compound & symmetry & case & method & remark & result \\
\hline
Hf3MoAl2 & P-3m1 & - & DFT (PBEsol) & - & volume 18.1 Å³/atom \\
ScGe & P2₁/m, No. 11 & - & DFT (PBEsol) & - & density of states within about 0.4 eV of the Fermi level 0.510 states/eV per atom; highest zone-centre vibration of the computed cell 269.8 cm⁻¹ \\
ordered MoSi₀.₇₅Ge₀.₂₅ & C2/m, No. 12 & - & DFT (PBEsol) & doubtful: it relaxed to a cell whose proportions differ from the given one's by over 8%; without LO-TO splitting & top optical phonon 433 cm-1 \\
Nb₄Zr₄SiGe₃ & I4mm, No. 107 & - & PET-MAD-S 1.6 (machine-learned potential) & - & elastic constant C11 268.4 GPa; elastic constant C12 52.35 GPa; elastic constant C13 67.61 GPa; elastic constant C33 289.0 GPa; elastic constant C44 71.74 GPa \\
Ba2IrO3 & Immm & - & DFT (PBEsol) & - & energy of formation -1.99 eV/atom \\
AgLuYO₂ & I4mm, No. 107 & - & HSE06 hybrid DFT & - & energy of formation -2.54 eV/atom \\
W2V2CN3 & Cmmm & - & PBEsol+DMFT & - & calculated band gap 0.00 eV \\
Ag2WS4 & I-42m & +1% uniaxial strain along [100] & DD-RSH-CAM & - & calculated smallest direct gap 3.007 eV \\